Task: estimate the DFT-HSE06 result for B on Si's site next to Te on Si's site in diamond cubic Si in Fd-3m (charge 0, spin 1/2, about Cs symmetry, nucleus: Si with 4 Si at 2.36 Å, 5.8 Å from the atom with the most spin, mean of 2 alike) (remark: the cell is far too small for this state; sensitive to the k-mesh; the isotropic part lacks core polarization).
Answer: isotropic ²⁹Si hyperfine parameter A_iso -21.0 MHz and ²⁹Si dipolar hyperfine coupling T (A∥ = a_iso + 2T) -0.27 MHz

Q: What does r2SCAN on HSE06 geometries give for a pair made of a Si antisite on the C site and a Si antisite on the C site in 4H-SiC in P63mc (4H polytype, charge +1, spin 1/2, on the hexagonal site of C and the hexagonal site of C, about Cs symmetry, nucleus: Si with 2 C at 1.81 Å and 2 Si at 2.17 Å, 2.17 Å from the atom with the most spin) (remark: the isotropic part lacks core polarization)?
A: The isotropic ²⁹Si hyperfine parameter A_iso is -38.0 MHz and the ²⁹Si dipolar hyperfine coupling T (A∥ = a_iso + 2T) is -23.1 MHz.